Computed values

monoclinic ZrO2, nearest-neighbor Nb_Zr–N_O pair by hybrid DFT (HSE06) → net spin moment (charge +3) 1 μB, net spin moment (charge 0) 0 μB, net spin moment (charge -1) 1 μB, net spin moment (charge -2) 2 μB
Ni2Pt3Zn (P4/mmm), (001) surface, ending in half a plane of Zn over Pt by DFT (r2SCAN) → moment within spheres of topmost atoms (Ni) 1.02 μB, moment within spheres of topmost atoms (Pt) 0.22 μB
orthorhombic MgSnAsP (I2_12_12_1), V_Mg by r2SCAN+rVV10 with HSE06 band edges → zero phonon line (hole capture at charge -1) 1.06 eV, relaxation energy (hole capture at charge -1) 0.45 eV, emission peak if radiative (hole capture at charge -1) 0.61 eV, emission width at 300 K (hole capture at charge -1) 0.36 eV
monoclinic Ta2PdSe4S2 (C2/m) by r2SCAN+rVV10 → nearest neighbours (Pd–S) 2.33 Å, nearest neighbours (Pd–Se) 2.46 Å, nearest neighbours (Ta–S) 2.47 Å, nearest neighbours (Ta–Se) 2.61 Å